formula & symmetry & case & method & remark & result \\
\hline
amorphous GaF$_3$ model & - & reaction Ga(CH3)2* + F* → Ga vacancy + GaF(CH3)2(g) at a top Ga atom (originally bonded to 5 F), cell area 1.39 nm² & rev-vdW-DF2//r2SCAN+rVV10 & not checked against measurements; a state may be metastable; one site of one small amorphous model & E$_{des}$ of the etch product 1.92 eV \\
clean copper (111) surface & - & reaction [C4H9S]* + Hf(NO3)4 → NO3* + [C4H9S]Hf(NO3)3 at a full inhibitor layer of butanethiol (bound by BuSH → C4H9S* + ½ H2; 6.1 per nm²), less one molecule per cell,, supercell area of 1.48 nm² & optB88-vdW//r2SCAN+rVV10 & not checked against measurements & E(separated products) − E(separated reactants) 1.44 eV \\
bare TiN(100) slab & - & bis(ethylcyclopentadienyl)ruthenium adsorbed on a full inhibitor layer of trimethoxy(propyl)silane (bound by Si(nPr)(OMe)3 → SiC5H13O2* + CH3O*; 1.7 per nm²), supercell area of 1.78 nm² & transition-state theory on r2SCAN+rVV10 & not checked against measurements; its electronic state is in doubt; with estimated vibrations & Arrhenius desorption activation energy of the intact molecule at 250 °C 0.57 eV; lg(A/s⁻¹) for desorption of the undissociated molecule, T = 250 °C 18.2; 150 °C rate constant for desorption as the intact molecule, as log10(k/s⁻¹) 11.4; 250 °C rate constant for desorption as the intact molecule, as log10(k/s⁻¹) 12.8 \\
intermediate in the aqueous cleavage of the Si-H bond of Si(GeH3)3-H (a cluster model of SiGe) by HF2⁻ & - & 3 further explicit waters, etchant at 1 mol/L, associative path; at this point: adduct & ωB97M-V/SMD//B3LYP-D4 & - & Wiberg index of the scissile Si–H bond to the leaving group 0.90; IAO charge on the central Si atom 0.49 e; IAO partial charge of the leaving hydrogen atom -0.15 e; Si-F Wiberg bond order (new bond) 0.30 \\
amorphous phase of In-Ga-Zn-O with 4:2:3 cation stoichiometry & - & Zn atom (bonded to 4 O; 3.85 Å from the defect) at an O vacancy (charge +2; the missing O was bonded to 1 In, 1 Ga and 1 Zn; nearest metals Zn at 2.1 Å, Ga at 2.4 Å, In at 2.5 Å, In at 3.0 Å and Zn at 3.0 Å) & LAK on r2SCAN geometries & such values missed their lab check; a learned potential made the glass & ⁶⁷Zn quadrupolar coupling constant C_Q 21.1 MHz \\
•Si≡O_3 centre near the polar-face 4H-SiC/SiO$_2$ interface & - & 4.6 Å into the amorphous SiO2 from interface 1, the Si face, (0001), of 4H-SiC against SiO2, total charge 0, reaction: Si• + H2 → Si-H + H & LC-ωPBE + transition-state theory with a kT/h prefactor & one path at one site in one model; the same calculation in HSE06 missed its lab check & log10 k$_f$ (k$_f$ in s⁻¹, ZPE-corrected) at 125 °C 7.8; log10 k$_f$ (k$_f$ in s⁻¹, ZPE-corrected) at 400 °C 10.1; log10 of the reverse-reaction rate per second with zero-point vibrational energy correction, 125 °C 10.1; log10 of the reverse-reaction rate per second with zero-point vibrational energy correction, 400 °C 11.5 \\
C & Fd-3m & interstitial Cl, charge +1, no free-carrier scattering & PBEsol (partly with r2SCAN force constants) + T-matrix and Boltzmann transport & the same calculation in r2SCAN missed its lab check on dopants that give free carriers; from a small supercell, whose images affect the defect strongly & critical defect density n$_c$ for a 10% loss of lattice thermal conductivity (LTC) at 300 K 1.3e+18 cm⁻³; critical defect density n$_c$ for a 50% loss of lattice thermal conductivity (LTC) at 300 K 1.6e+19 cm⁻³ \\
amorphous MoO$_3$ with an OH density of 4.1 nm⁻², as a model of native Mo oxide & - & inhibitor layer of (dimethylamino)trimethylsilane (bound by SiMe3(NMe2) + H* → SiC3H9* + C2H7N), supercell area of 1.46 nm² & r2SCAN+rVV10 & this method missed its lab check on layers' densities and losses; one patch of a glass that a learned potential made & reaction energy per newly adsorbed molecule as the surface density rises from 0 to 0.7 molecules/nm² -1.19 eV; reaction energy per newly adsorbed molecule as the surface density rises from 0.7 to 1.4 molecules/nm² -0.94 eV; reaction energy per newly adsorbed molecule as the surface density rises from 1.4 to 2 molecules/nm² -0.84 eV; reaction energy per newly adsorbed molecule as the surface density rises from 2 to 2.7 molecules/nm² -0.67 eV; reaction energy per newly adsorbed molecule as the surface density rises from 2.7 to 3.4 molecules/nm² -0.40 eV \\
borophosphosilicate glass with a 3:2:14 molar ratio of boron to phosphorus to silicon (model composition Si$_{28}$B$_6$P$_4$O$_{75}$) & - & one CH4 molecule, bottleneck in one cell, ring of 5 Si + 1 B + 1 P + 7 O, center 1.93 Å from the closest atom of the pristine glass, closest contact d(H–O) = 2.10 Å & r2SCAN+rVV10 & the glass is a bond-switching model & hop distance over the barrier 5.0 Å; maximum net host-atom displacement Δr$_{max}$ for the jump 0.5 Å; E$_m$ of that single hop from its higher-energy site (coarser settings) 0.64 eV; hopping barrier for that one jump from its deeper minimum, using coarser settings 1.48 eV \\
CHNH(ads) → CH(ads) + NH(ads) on NiSi(010) (Ni–Si termination, axis order b < a < c) & - & - & RPBE//rev-vdW-DF2 & - & transition-state energy relative to the adsorbed reactant 1.36 eV \\
gas-phase dissociative electron attachment e⁻ + Zn(nPr) → Zn + nPr⁻ & - & - & r2SCAN-D4//ωB97X-D3(BJ) & not checked against measurements & reaction threshold energy from thermochemistry at 0 K 0.73 eV \\
charge-compensated Sc-doped tetragonal ZrO$_2$ (P42/nmc) with Sc on 12.5% of cation sites and vacancies on 3.12% of O sites & - & fully relaxed Zr$_{28}$Sc$_4$O$_{62}$ supercell, one special quasi-random structure & r²SCAN & not checked against measurements & short lattice constant of the pseudocubic cell 5.089 Å; second-longest pseudocubic lattice parameter 5.091 Å; maximum pseudocubic lattice parameter 5.174 Å \\
the gas-phase dissociative electron attachment e⁻ + SiHMeCl2 → SiHCl2⁻ + CH3 & - & - & PBE0-D3(BJ)//ωB97X-D3(BJ) & not checked against measurements & reaction threshold energy from thermochemistry at 0 K 1.59 eV \\
gaseous AsH2(OtBu)⁺ & - & doublet, cation of: (tert-butoxy)arsine & ωB97X-D3(BJ) & the ion is at best metastable & ZPE 3.880 eV \\
amorphous phase of In-Ga-Zn-O with 1:2:1 cation stoichiometry & - & O atom (bonded to 2 In and 1 Ga; 2.68 Å from the defect) at interstitial H (charge -1; as a hydroxyl; nearest metals Zn at 2.3 Å, Zn at 2.4 Å, Ga at 2.5 Å, In at 2.7 Å and In at 3.0 Å) & r²SCAN & such values missed their lab check; a learned potential made the glass; metals trap two of the electrons, and in HSE06 such forms are almost never as stable as charge +1 & nuclear quadrupole coupling constant C_Q of ¹⁷O 4.41 MHz; asymmetry parameter of the nuclear quadrupole interaction 0.04 \\
hydroxylated (-111) surface of monoclinic HfO$_2$ with 2.3 terminal and 2.3 bridging OH groups per nm² & - & C atom (in C2H3O2; bonded to 2 O and C) of reacted acetic acid (split into C2H3O2 (on Hf) and H (on O)), adsorbed at a surface density of 0.76 × 10¹⁴ per cm² & r2SCAN on r2SCAN+rVV10 geometries & other products may be lower & Bader atomic charge q(C) in the electronic ground state 1.65 e \\